First-principles data

1. cesium iron tantalum oxide (Cs2Fe2Ta4O13) in C2/m: r2SCAN magnetic moment 0.38 μB per atom
2. TaTiO4 in Cmmm, -1.5% biaxial strain in the (100) plane: WC magnetic moment 0.09 μB per atom